According to r²SCAN on HSE06 geometries, vanadium (V, which isn't a vacancy) on B's site in BN (F-43m) (charge 0, spin 1, about Td symmetry, nucleus: B with 4 N at 1.55 to 1.57 Å, 4.44 Å from the atom with the most spin, mean of 12 alike) has a boron-11 quadrupole coupling constant (QCC) of -0.11 MHz and an integrated spin magnetization in the atom's Voronoi volume of 0.000 electrons. At the RPBE level, Al grain boundary diffusion along the Σ9 (114)[11̄0] symmetric tilt boundary in fcc Cu (remark: the same calculation in r2SCAN missed its lab check) shows an activation energy for diffusion along [11̄0] (including any defect formation energy) of 1.26 eV and an activation energy for diffusion along [221̄] (including any defect formation energy) of 1.34 eV. According to r²SCAN+rVV10, initially bare amorphous InGaZnO4, after replacing 7.7 O per nm² by 2 Cl each (1.16 nm² cell) (remark: a rebuilt layer, which a real surface needn't reach; from a provisional projection; one patch of a glass that a learned potential made) has a ⟨ICOHP⟩ of intact Zn–O back bonds before modification (lifted surface Zn bearing 3 added Cl) of -2.26 eV and a mean ICOHP after surface treatment for the intact zinc–oxygen back bonds of a lifted surface Zn attached to 3 added Cl of -2.01 eV. At the r²SCAN ΔSCF on r²SCAN+rVV10 geometries level, a B atom (in B2H6; bonded to 4 H) of reacted B2H6 (rearranged) on clean (101̄0) surface of GaN (adsorbed at an areal density of 1.01/nm²) (remark: its lab check passed, but had no case like this; other products may be lower) shows a BE(B 1s) relative to E_vac of the surface prior to adsorption (single-line experimental calibration) of 193.99 eV.